{"compound": "intermetallic NiRhPt₂", "space_group": "P4/mmm, #123", "method": "r2SCAN meta-GGA", "interband ε2 averaged over 800–2500 nm": 53}
{"compound": "K₂BaMnV₂O₈", "space_group": "P3̄m1, #164", "method": "r²SCAN+U", "EFG Vzz (V) [×10²¹ V/m²]": -1.63, "asymmetry parameter η of the V EFG tensor": 0.00, "magnitude of the V quadrupole coupling constant [MHz]": 2.05, "frequency of the uppermost V NQR line [MHz]": 0.440}
{"compound": "ZrMn4Si2", "space_group": "P42/mnm", "method": "r2SCAN meta-GGA", "Zr-4d N(EF) per eV per Zr atom": 0.49, "Mn-3d N(EF) per eV per Mn atom": 0.59, "Si-3p N(EF) per eV per Si atom": 0.14}
{"compound": "intermetallic Ti₃Ni₂In₃", "space_group": "P6̄2m, #189", "method": "r2SCAN meta-GGA", "nearest-neighbour Ti–Ni distance [Å]": 2.63, "nearest-neighbour Ni–In distance [Å]": 2.76}
{"compound": "Y3Mg2In", "space_group": "P-3m1", "method": "r2SCAN meta-GGA", "elastic stiffness C11 [GPa]": 110, "elastic stiffness C12 [GPa]": 29.6, "elastic stiffness C13 [GPa]": 15.2, "elastic stiffness C33 [GPa]": 120, "elastic stiffness C44 [GPa]": 27.5, "elastic stiffness C14 [GPa]": 18.6}
{"compound": "ordered RuSb₀.₅As₁.₅", "space_group": "Pm, #6", "method": "HSE06 hybrid DFT", "calculated Eg (direct) [eV]": 1.18, "calculated band gap including spin-orbit coupling [eV]": 0.64, "calculated direct gap Eg,dir with spin-orbit coupling included [eV]": 1.13}
{"compound": "AsSBr", "space_group": "P2₁/c, #14", "method": "r²SCAN+rVV10 shifted to the HSE06 gap", "refractive index in the long-wavelength limit": 2.51, "electronic part of the relative permittivity (εel)": 6.30, "optical constant n at 589 nm": 2.69, "long-wavelength birefringence": 0.289, "birefringence (λ = 589 nm)": 0.359, "Abbe number": 11}
{"compound": "Ca₅Po₄Se", "space_group": "Immm, #71", "method": "r²SCAN+rVV10", "heat of formation [eV atom⁻¹]": -1.75}
{"compound": "YPd8In2", "space_group": "C2/m", "method": "r2SCAN meta-GGA", "nearest-neighbour Pd–In distance [Å]": 2.69, "smallest palladium–palladium separation d_min [Å]": 2.73, "nearest-neighbour Y–Pd distance [Å]": 2.82}
{"compound": "intermetallic Sc₄Rh", "space_group": "I4/m, #87", "method": "r2SCAN meta-GGA", "calculated band gap [eV]": 0.00}
{"compound": "lanthanum yttrium phosphide (La₃YP₄)", "space_group": "Cmmm, #65", "method": "r²SCAN+rVV10", "density of states at the Fermi level [per eV per atom]": 0.034}
{"compound": "rubidium potassium thallium bromide (RbK₂TlBr₆)", "space_group": "R3, #146", "method": "r²SCAN+rVV10", "⟨q_Bader⟩(Rb) [e]": 0.84, "⟨q_Bader⟩(K) [e]": 0.86, "⟨q_Bader⟩(Tl) [e]": 1.19, "⟨q_Bader⟩(Br) [e]": -0.62}